{"compound": "hydroxylated monoclinic ZrO2(-111) facet bearing 4.5 bridging OH groups per square nanometer", "system": "reaction C2H5O* → C2H4 + O* + H* at a full inhibitor layer of ethanol (bound by EtOH + OH* → C2H5O* + H2O; 4.5 per nm²), 1.33 nm² cell", "method": "transition-state theory on HSE06-D3(BJ)//r2SCAN+rVV10", "remark": "r2SCAN+rVV10 missed its lab check on layers' densities and losses", "log10 of the net turnover frequency in s⁻¹ at 150 °C, neglecting competing reactions": -6.8, "log10 of the net turnover frequency in s⁻¹ at 250 °C, neglecting competing reactions": -3.1, "log10 of the net turnover frequency in s⁻¹ at 350 °C, neglecting competing reactions": -0.5, "log10 of the net turnover frequency in s⁻¹ at 450 °C, neglecting competing reactions": 1.4}
{"compound": "clean Cu(111)", "system": "reaction HfCl4 → HfCl3* + Cl* at a full inhibitor layer of 1,2,4-triazole (bound by triazole → C2H2N3* + ½ H2; 5.4 per nm²), 1.48 nm² cell, gas at 10 Pa", "method": "transition-state theory on rev-vdW-DF2//r2SCAN+rVV10", "remark": "not checked against measurements; from a constrained structure, not a true saddle; the inhibitors move aside, over an unknown barrier; the product can fall back, so it assumes a further step that takes 1 s; with estimated vibrations", "log10 of the net turnover frequency in s⁻¹ at 150 °C, neglecting competing reactions": 2.4, "log10 of the net turnover frequency in s⁻¹ at 250 °C, neglecting competing reactions": 2.0, "log10 of the net turnover frequency in s⁻¹ at 350 °C, neglecting competing reactions": 0.6}
{"compound": "a-Al2O3 slab with 7.2 surface OH per nm²", "system": "reaction O-H* + AlMe2(OiPr) → O-AlMe2* + iPrOH (AlMe2(OiPr) = isopropoxodimethylaluminium) at a full inhibitor layer of aniline (bound by aniline + OH* → C6H6N* + H2O; 4.5 per nm²), less one molecule per cell,, 1.11 nm² cell, gas at 10 Pa", "method": "transition-state theory on r2SCAN+rVV10", "remark": "not checked against measurements; an unconfirmed saddle; one patch of a glass that a learned potential made; the slab has a lower form; with estimated vibrations", "log10 of the net turnover frequency in s⁻¹ at 150 °C, neglecting competing reactions": -3.5, "log10 of the net turnover frequency in s⁻¹ at 250 °C, neglecting competing reactions": -3.9, "log10 of the net turnover frequency in s⁻¹ at 350 °C, neglecting competing reactions": -4.2}
{"compound": "clean Ru(0001)", "system": "reaction Ru(PhEt)(Et-chd) → Ru(PhEt)* + Et-chd* (Ru(PhEt)(Et-chd) = (1-ethyl-1,4-cyclohexadiene)(ethylbenzene)ruthenium) at a full inhibitor layer of butanethiol (bound by BuSH → C4H9S* + ½ H2; 5.7 per nm²), less one molecule per cell,, 1.57 nm² cell, gas at 10 Pa", "method": "transition-state theory on rev-vdW-DF2//r2SCAN+rVV10", "remark": "not checked against measurements; from a constrained structure, not a true saddle; the final products' energy is unknown; with estimated vibrations", "log10 of the net turnover frequency in s⁻¹ at 150 °C, neglecting competing reactions": -55.4, "log10 of the net turnover frequency in s⁻¹ at 250 °C, neglecting competing reactions": -44.8, "log10 of the net turnover frequency in s⁻¹ at 350 °C, neglecting competing reactions": -37.6}
{"compound": "clean W(110)", "system": "reaction Hf(OtBu)4 → Hf(OtBu)3* + OtBu* (Hf(OtBu)4 = tetrakis(tert-butoxo)hafnium) at a full inhibitor layer of butanethiol (bound by BuSH → C4H9* + S* + ½ H2; 2.7 per nm²), 1.48 nm² cell, gas at 10 Pa", "method": "transition-state theory on optB88-vdW//r2SCAN+rVV10", "remark": "not checked against measurements; the inhibitors move aside, over an unknown barrier; the product can fall back, so it assumes a further step that takes 1 s; with estimated vibrations", "log10 of the net turnover frequency in s⁻¹ at 150 °C, neglecting competing reactions": -32.1, "log10 of the net turnover frequency in s⁻¹ at 250 °C, neglecting competing reactions": -28.3, "log10 of the net turnover frequency in s⁻¹ at 350 °C, neglecting competing reactions": -27.1}
{"compound": "a-SiO2 slab with 4.1 surface OH per nm²", "system": "reaction O-H* + HfCp2Cl2 → O-Hf(C5H5)2Cl* + HCl (HfCp2Cl2 = dichlorobis(cyclopentadienyl)hafnium) at a full inhibitor layer of (dimethylamino)trimethylsilane (bound by SiMe3(NMe2) + H* → SiC3H9* + C2H7N; 2.8 per nm²), less one molecule per cell,, 1.45 nm² cell, gas at 10 Pa", "method": "transition-state theory on ωB97M-V//r2SCAN+rVV10", "remark": "not checked against measurements; one patch of a glass that a learned potential made; the slab has a lower form; with estimated vibrations", "log10 of the net turnover frequency in s⁻¹ at 150 °C, neglecting competing reactions": -8.6, "log10 of the net turnover frequency in s⁻¹ at 250 °C, neglecting competing reactions": -7.3, "log10 of the net turnover frequency in s⁻¹ at 350 °C, neglecting competing reactions": -6.4}
{"compound": "a-Si3N4 slab terminated by NH2 (4.3 nm⁻²) and NH (4.3 nm⁻²)", "system": "reaction [C2H3O2]* + Ru(dmpd)2 → dmpd* + [C2H3O2]Ru(dmpd) (Ru(dmpd)2 = bis(2,4-dimethylpentadienyl)ruthenium) at a full inhibitor layer of acetic acid (bound by AcOH + NH2* → C2H3O2* + NH3; 4.3 per nm²), less one molecule per cell,, 1.16 nm² cell, gas at 10 Pa", "method": "transition-state theory on ωB97M-V//r2SCAN+rVV10", "remark": "not checked against measurements; from a constrained structure, not a true saddle; its edge-sharing tetrahedra may be unusually reactive; one patch of a glass that a learned potential made; the final products' energy is unknown; the slab has a lower form; with estimated vibrations", "log10 of the net turnover frequency in s⁻¹ at 150 °C, neglecting competing reactions": -45.7, "log10 of the net turnover frequency in s⁻¹ at 250 °C, neglecting competing reactions": -37.4, "log10 of the net turnover frequency in s⁻¹ at 350 °C, neglecting competing reactions": -31.7}
{"compound": "clean TiN(100) surface", "system": "reaction [C4H9O3P]H* + HfCl4 → [C4H9O3P]HfCl3* + HCl at a full inhibitor layer of butylphosphonic acid (bound by BuPO3H2 → PC4H10O3* + ½ H2; 5.6 per nm²), 1.78 nm² cell, gas at 10 Pa", "method": "transition-state theory on r2SCAN+rVV10", "remark": "not checked against measurements; from a constrained structure, not a true saddle; its electronic state is in doubt; the final products' energy is unknown; with estimated vibrations", "log10 of the net turnover frequency in s⁻¹ at 150 °C, neglecting competing reactions": -56.9, "log10 of the net turnover frequency in s⁻¹ at 250 °C, neglecting competing reactions": -46.2, "log10 of the net turnover frequency in s⁻¹ at 350 °C, neglecting competing reactions": -38.9}
{"compound": "a-HfO2 slab with 6.7 surface OH per nm²", "system": "reaction O-H* + Ru(PhEt)(Et-chd) → O-Ru(Et-chd)(PhEt·H)* (Ru(PhEt)(Et-chd) = (1-ethyl-1,4-cyclohexadiene)(ethylbenzene)ruthenium), 1.19 nm² cell, gas at 10 Pa", "method": "transition-state theory on r2SCAN+rVV10", "remark": "this method missed its lab check on sticking probabilities; a lower path may exist; crowded by its periodic images; one patch of a glass that a learned potential made; the product can fall back, so it assumes a further step that takes 1 s; with estimated vibrations", "log10 of the net turnover frequency in s⁻¹ at 150 °C, neglecting competing reactions": -13.2, "log10 of the net turnover frequency in s⁻¹ at 250 °C, neglecting competing reactions": -13.3, "log10 of the net turnover frequency in s⁻¹ at 350 °C, neglecting competing reactions": -13.8, "log10 of the net turnover frequency in s⁻¹ at 450 °C, neglecting competing reactions": -14.2}
{"compound": "a-Ta2O5 slab with 4.7 surface OH per nm²", "system": "reaction Mo(cht)(CO)3 → Mo(cht)(CO)2* + CO (Mo(cht)(CO)3 = tricarbonyl(cycloheptatriene)molybdenum), 1.27 nm² cell, gas at 10 Pa", "method": "transition-state theory on HSE06-D3(BJ)//r2SCAN+rVV10", "remark": "r2SCAN+rVV10 missed its lab check on sticking probabilities; one patch of a glass that a learned potential made; other bonds change too; the slab has a lower form", "log10 of the net turnover frequency in s⁻¹ at 150 °C, neglecting competing reactions": -9.2, "log10 of the net turnover frequency in s⁻¹ at 250 °C, neglecting competing reactions": -5.5, "log10 of the net turnover frequency in s⁻¹ at 350 °C, neglecting competing reactions": -4.8, "log10 of the net turnover frequency in s⁻¹ at 450 °C, neglecting competing reactions": -4.5}
{"compound": "a-TiO2 slab with 4.1 surface OH per nm²", "system": "reaction Ru(tmm)(CO)3 → Ru(tmm)(CO)2* + CO (Ru(tmm)(CO)3 = tricarbonyl(trimethylenemethane)ruthenium) at a full inhibitor layer of (dimethylamino)trimethylsilane (bound by SiMe3(NMe2) + H* → SiC3H9* + C2H7N; 3.4 per nm²), less one molecule per cell,, 1.46 nm² cell, gas at 10 Pa", "method": "transition-state theory on optB88-vdW//r2SCAN+rVV10", "remark": "not checked against measurements; one patch of a glass that a learned potential made; with estimated vibrations", "log10 of the net turnover frequency in s⁻¹ at 150 °C, neglecting competing reactions": -11.8, "log10 of the net turnover frequency in s⁻¹ at 250 °C, neglecting competing reactions": -9.7, "log10 of the net turnover frequency in s⁻¹ at 350 °C, neglecting competing reactions": -8.3}
{"compound": "bare Pt(111)", "system": "reaction [C4H9S]* + Ru(tmm)(CO)3 → [C4H9S]Ru(tmm)(CO)2* + CO (Ru(tmm)(CO)3 = tricarbonyl(trimethylenemethane)ruthenium) at a full inhibitor layer of butanethiol (bound by BuSH → C4H9S* + ½ H2; 5.4 per nm²), 1.67 nm² cell, gas at 10 Pa", "method": "transition-state theory on rev-vdW-DF2//r2SCAN+rVV10", "remark": "not checked against measurements; from a constrained structure, not a true saddle; the final products' energy is unknown; with estimated vibrations", "log10 of the net turnover frequency in s⁻¹ at 150 °C, neglecting competing reactions": -61.0, "log10 of the net turnover frequency in s⁻¹ at 250 °C, neglecting competing reactions": -49.7, "log10 of the net turnover frequency in s⁻¹ at 350 °C, neglecting competing reactions": -42.0}
{"compound": "H-capped silicon (100)-(2×1) surface, one H on each atom of the dimers", "system": "reaction HfCp(OMe)3 → Hf(C5H5)(OMe)2* + OMe* (opening one of the surface's Si-Si bonds; HfCp(OMe)3 = (cyclopentadienyl)trimethoxohafnium), 1.18 nm² cell, gas at 10 Pa", "method": "transition-state theory on rev-vdW-DF2//r2SCAN+rVV10", "remark": "this method missed its lab check on sticking probabilities; a lower path may exist; the product can fall back, so it assumes a further step that takes 1 s; with estimated vibrations", "log10 of the net turnover frequency in s⁻¹ at 150 °C, neglecting competing reactions": -30.6, "log10 of the net turnover frequency in s⁻¹ at 250 °C, neglecting competing reactions": -28.1, "log10 of the net turnover frequency in s⁻¹ at 350 °C, neglecting competing reactions": -26.3, "log10 of the net turnover frequency in s⁻¹ at 450 °C, neglecting competing reactions": -25.0}
{"compound": "clean Mo(110)", "system": "reaction Hf(NMe2)4 → C8H23HfN4* + H* (by C-H scission; Hf(NMe2)4 = tetrakis(dimethylamido)hafnium) at a full inhibitor layer of bis(dimethylamino)dimethylsilane (bound by SiMe2(NMe2)2 → SiC6H17N2* + ½ H2; 2.0 per nm²), less one molecule per cell,, 1.54 nm² cell, gas at 10 Pa", "method": "transition-state theory on rev-vdW-DF2//r2SCAN+rVV10", "remark": "not checked against measurements; an unconfirmed saddle; assumes that the H is carried off; the inhibitors move aside, over an unknown barrier; with estimated vibrations", "log10 of the net turnover frequency in s⁻¹ at 150 °C, neglecting competing reactions": 0.7, "log10 of the net turnover frequency in s⁻¹ at 250 °C, neglecting competing reactions": -0.6, "log10 of the net turnover frequency in s⁻¹ at 350 °C, neglecting competing reactions": -1.5}